Calculated properties

| compound | space group | theory | density ρ [g/cm³] | ΔE vs. competing phases [meV/atom] | E$_{coh}$ [eV atom⁻¹] | total density of states (TDOS) at E$_F$ [per eV per atom] |
|---|---|---|---|---|---|---|
| Sr5Pd4S | P-4m2 | r2SCAN | 5.38 | 40 | 3.77 | 0.26 |